First-principles data

formula	symmetry	system	functional	result
Hf<sub>2</sub>Si<sub>3</sub>C<sub>3</sub>Sn<sub>2</sub>	R3m	cell parameters taken from Ge<sub>2</sub>Si<sub>3</sub>C<sub>3</sub>Sn<sub>2</sub>	DFT (LDA)	average distance from each atom to its closest neighbor 2.129 Å; first-shell ⟨d⟩ at the Hf site 2.671 Å
MnTi<sub>2</sub>SnO<sub>6</sub>	R3	-	CHGNet 0.3.0 (machine-learned potential)	bulk modulus B 113 GPa
Cs<sub>2</sub>Sr<sub>2</sub>BrCl<sub>5</sub>	I4/mmm	-	DFT (r2SCAN)	calculated minimum direct band gap 5.414 eV
PdNiSi<sub>2</sub>	P2<sub>1</sub>/m	-	PET-OMat-S (machine-learned potential)	volume per atom 14 Å3/atom